{"formula": "bare α-Al2O3(0001)", "case": "surface Al atom (bonded to 3 O, and to C of the adsorbate; 0.4 Å above the adsorbate-free surface's top heavy atom) beside intact adsorbed CH2, coverage 0.73 per nm²", "xc": "r²SCAN+rVV10", "shortest bond length Al-O [Å]": 1.71, "longest bond length Al-O [Å]": 1.86, "bond length Al-C (to the adsorbate) [Å]": 1.92}